Computed values

- LaMnRuGe2 (space group P4/nmm): r2SCAN magnetic moment 0.0 μ_B/atom
- LiN (space group I-4m2, #119): r2SCAN magnetic moment 0.0 μ_B/atom
- LiCuSc2Se4 (space group R-3m, #166): r2SCAN+rVV10 magnetic moment 0.0 μ_B/atom
- Ta4NbB4 (space group Immm, #71): PBE magnetic moment 0.0 μ_B/atom
- RbKLuTaO5 (space group P4/nmm): r2SCAN magnetic moment 0.0 μ_B/atom
- Cr2Pd4Ge (space group I4/mmm): PBE magnetic moment 0.0 μ_B/atom
- TlTaO2I2 (space group P4/mmm, #123): r2SCAN+rVV10 magnetic moment 0.0 μ_B/atom
- Li2NiCl6 (space group P-31m, #162): r2SCAN+rVV10 magnetic moment 0.0 μ_B/atom
- CdZrF6 (cadmium hexafluorozirconate) (space group R-3, #148): r2SCAN magnetic moment 0.0 μ_B/atom
- Na2Co5O10 (space group P1, #1): r2SCAN+U magnetic moment 0.1 μ_B/atom
- CdPd3O4 (space group Pm-3n): r2SCAN magnetic moment 0.0 μ_B/atom
- LiLu2NbO6 (space group Pnnm, #58): HSE06 magnetic moment 0.0 μ_B/atom
- EuLuAgS3 (space group C2/m, #12): r2SCAN (remark: the magnetic order is undecided) magnetic moment 0.0 μ_B/atom
- AuAsF6 (space group R-3m, #166): r2SCAN magnetic moment 0.0 μ_B/atom
- KLaSiSe4 (space group P2_1, #4): r2SCAN magnetic moment 0.0 μ_B/atom
- TlMnCrO4 (space group Pmmn, #59): r2SCAN+rVV10 (remark: the magnetic order is undecided) magnetic moment 0.0 μ_B/atom
- CuFe2O6 (space group P312, #149): r2SCAN magnetic moment 0.0 μ_B/atom
- Na3Mn2Sb3O12 (space group R3): r2SCAN+U (remark: the magnetic order is undecided) magnetic moment 0.1 μ_B/atom
- NiF2 (nickelous fluoride) (space group R-3m, #166): r2SCAN+rVV10 (remark: the magnetic order is undecided) magnetic moment 0.0 μ_B/atom
- NbFeAs (space group Pnma, #62): r2SCAN magnetic moment 0.0 μ_B/atom
- α-thorium disilicide: r2SCAN magnetic moment 0.0 μ_B/atom
- BaCa2Zr2O7 (space group Cmc2_1, #36): r2SCAN magnetic moment 0.0 μ_B/atom
- CaLu2O4 (space group Cmcm, #63): PBE magnetic moment 0.0 μ_B/atom
- ordered CuSn0.5Si0.5Se2 (space group Ama2, #40): r2SCAN magnetic moment 0.0 μ_B/atom